Ba$_{2}$Ni$_{3}$PdP$_{8}$ (#115) was studied in OFR2 (remark: doubtful: it includes the strain energy of another functional's geometry), where its mixing enthalpy with respect to I4/mmm BaPd$_{2}$P$_{4}$ and I4/mmm BaNi$_{2}$P$_{4}$ equals 6.364 meV per atom.